Q: What does DFT-r2SCAN give for interstitial H in monoclinic Nb6C5 in C2/m?
A: The M_tot(host cell + one H atom) − M_tot(host cell) is 0.00 Bohr magnetons.

Task: estimate the DFT-r2SCAN result for the hydrogen interstitial in Tb4Pb2C in I4/mmm (remark: 4f moments left out).
Answer: M_tot(host cell + one H atom) − M_tot(host cell) 0.00 Bohr magnetons

Task: estimate the DFT-r2SCAN result for the hydrogen interstitial in HfVP in Pnma.
Answer: M_tot(host cell + one H atom) − M_tot(host cell) 0.00 Bohr magnetons

Q: What does DFT-r2SCAN give for the hydrogen interstitial in Pd7SnP2 in I4/mmm?
A: The M_tot(host cell + one H atom) − M_tot(host cell) is 0.00 Bohr magnetons.

Task: estimate the DFT-r2SCAN result for the hydrogen interstitial in Zr7N8 in P-1.
Answer: M_tot(host cell + one H atom) − M_tot(host cell) 0.00 Bohr magnetons

Task: estimate the DFT-r2SCAN result for the hydrogen interstitial in HfVSi in Pnma.
Answer: M_tot(host cell + one H atom) − M_tot(host cell) 0.00 Bohr magnetons

Task: estimate the r2SCAN+rVV10 result for the hydrogen interstitial in ordered ZnTe0.75Se0.25 in P-43m.
Answer: M_tot(host cell + one H atom) − M_tot(host cell) 0.00 Bohr magnetons

Q: What does DFT-r2SCAN give for the hydrogen interstitial in Sc2GeN in P63/mmc?
A: The M_tot(host cell + one H atom) − M_tot(host cell) is 0.00 Bohr magnetons.

Task: estimate the DFT-r2SCAN result for the hydrogen interstitial in SrInAs in P4/nmm.
Answer: M_tot(host cell + one H atom) − M_tot(host cell) 0.00 Bohr magnetons

Task: estimate the DFT-r2SCAN result for the hydrogen interstitial in double perovskite Nd2MgTiO6 (remark: 4f moments left out).
Answer: M_tot(host cell + one H atom) − M_tot(host cell) 1 Bohr magnetons

Task: estimate the DFT-r2SCAN result for interstitial H in Al4Si in I4/m.
Answer: M_tot(host cell + one H atom) − M_tot(host cell) 0.00 Bohr magnetons

Task: estimate the DFT-r2SCAN result for the hydrogen interstitial in HfZr5N5 in C2/m.
Answer: M_tot(host cell + one H atom) − M_tot(host cell) 0.00 Bohr magnetons